Compound  System  Functional  Remark  ZPE-uncorrected reaction energy (electronic energies only) [eV]  Gibbs free energy change at 200 °C for gaseous reactants and products each at 1 bar [eV]  Gibbs free energy change at 300 °C for gaseous reactants and products each at 1 bar [eV]  Gibbs free energy change at 400 °C for gaseous reactants and products each at 1 bar [eV]
the reaction 1/2 [RhCl(PF3)2]2(g) + 1/6 B2H6(g) → Rh(s) + 1/3 BCl3(g) + 2 PF3(g) + 1/2 H2(g)  -  RPBE//rev-vdW-DF2  this method missed its lab check, putting depositions too far uphill  0.52  -1.27  -1.59  -1.91
reaction Ru(MeCp)2(g) + 31/2 O2(g) → Ru(s) + 12 CO2(g) + 7 H2O(g)  -  RPBE//rev-vdW-DF2  this method missed its lab check, putting depositions too far uphill  -63.28  -64.27  -64.56  -64.87
the reaction MoO2I2(g) + H2(g) → Mo(s) + O2(g) + 2 HI(g)  -  r2SCAN+rVV10//rev-vdW-DF2  this method missed its lab check, putting depositions too far uphill  5.38  4.66  4.53  4.40
reaction Ti(CH3)Cl3(g) + 4 Al(CH3)3(g) + 7/2 H2(g) → TiAl(s) + 3 Al(CH3)2Cl(g) + 7 CH4(g)  -  optB88-vdW//rev-vdW-DF2  this method missed its lab check, putting depositions too far uphill  -5.17  -4.89  -4.96  -5.01
reaction Ir(MeCp)(chd)(g) + 3/16 chd(g) → Ir(s) + cyclo[C(CH2)CHCHCHCH](g) + C6H6(g) + 9/8 CH4(g)  chd: 1,3-cyclohexadiene  r2SCAN+rVV10//rev-vdW-DF2  this method missed its lab check, putting depositions too far uphill  -0.48  -2.07  -2.37  -2.67
reaction Sc(acac)3(g) + 3 [Al(CH3)2Cl]2(g) → Al3Sc(s) + 3 Al(acac)Cl2(g) + 4 CH3CCH(g) + 10 H2(g)  acac: acetylacetonate  r2SCAN+rVV10//rev-vdW-DF2  this method missed its lab check, putting depositions too far uphill  15.06  5.85  4.32  2.79
reaction Ru3(CO)12(g) → 3 Ru(s) + 6 C(s) + 6 CO2(g)  -  optB88-vdW//rev-vdW-DF2  this method missed its lab check, putting depositions too far uphill  -5.04  -7.40  -7.89  -8.35
reaction 2 Al(CH3)2Cl(g) + 1/2 [CoCl2]2(g) + H2(g) → Co(s) + 2 Al(CH3)Cl2(g) + 2 CH4(g)  -  optB88-vdW//rev-vdW-DF2  this method missed its lab check, putting depositions too far uphill  -3.96  -3.76  -3.75  -3.74